Calculated properties

Formula	System	Theory	Remark	Shortest adsorbate-surface Hf(ads)···Cl(surf) contact (non-bonded) [Å]	Largest change in Hf–N bond distance upon adsorption [Å]
Hf(NMe2)4 adsorbed on Ge(100)-(2×1), with one Cl on each dimer atom	adsorbed as the whole molecule, 0.78 per square nanometre	r2SCAN+rVV10	the gap nearly closes, so it's sensitive to the cell and method; at best metastable, as a reacted form is lower in r2SCAN+rVV10	4.03	0.016